Calculated properties

Calculations on NbPd2Al (P4/mmm) (at 8 GPa) with v2-sregTM yield a mean density of states in a window of roughly ±0.2 eV centred on E$_{F}$ of 0.568 states/eV per atom and an average band velocity magnitude at E$_{F}$ of 4.801 10⁵ m/s.

With vdW-DF3-opt2, we obtain for ZrPt$_{2}$S$_{3}$Se$_{3}$ (P3m1, trigonal) a mean density of states in a window of roughly ±0.2 eV centred on E$_{F}$ of 0.090 states/eV per atom.